| Compound | Symmetry | Case | Functional | Remark | Result |
|---|---|---|---|---|---|
| Fe6CoGe | R-3m | - | DFT-r2SCAN | - | bulk modulus K 169 GPa |
| B2 DyMg | - | - | DFT-r2SCAN | - | elastic shear modulus 22 GPa; tensile modulus 56 GPa |
| MnZnGe | Cmcm | - | DFT-r2SCAN | - | calculated energy gap 0.0 eV |
| Si3As4 | P-43m | - | DFT-r2SCAN | - | calculated V(dE_g/dV) 2.40 eV; pressure coefficient of the energy gap (dE_g/dp) -36.4 meV per GPa; calculated derivative of the smallest direct bandgap with respect to ln V 1.69 eV |
| chalcopyrite BeSiAs2 | I-42d | - | diffusion Monte Carlo on cohesion (with LDA's fixed nodes) | - | DMC atomization energy per atom 3.76 eV/atom |
| double perovskite Sr2AlTaO6 | Fm-3m | - | DFT-r2SCAN | - | total magnetic moment per atom 0.0 Bohr magnetons per atom |
| MgNi2O4 | I41/amd | - | r2SCAN+U | - | largest local moment 0.98 Bohr magnetons; μ0M 0.33 T; energy advantage of parallel spin alignment over the best alternative arrangement 4 meV per magnetic atom |
| Cu2CoO4 | Fd-3m | - | r2SCAN+U | - | largest local moment 2.28 Bohr magnetons; μ0M 0.17 T; unsigned degree of spin polarisation at EF 12 %; energy advantage of parallel spin alignment over the best alternative arrangement -107 meV per magnetic atom |
| Mn(SeO3)2 | P2_1/c | - | r2SCAN+U | - | E_f -1.2 eV/atom |
| Heusler MgNi2In | Fm-3m | (2 2 1) face, no spin | DFT-PBEsol | - | vacuum work function 4.0 eV |
| Zn4BeS5 | I-4 | - | G0W0 with the Wannier-Mott model (from r2SCAN) | with the binding by the Wannier-Mott model | calculated optical energy gap from BSE on top of G0W0 4.16 eV; lowest direct excitonic transition energy from G₀W₀ and the Bethe–Salpeter equation 4.16 eV |
| LiBa2Fe2N3 | C2/c | - | DFT-r2SCAN | - | calculated energy gap 0.7 eV |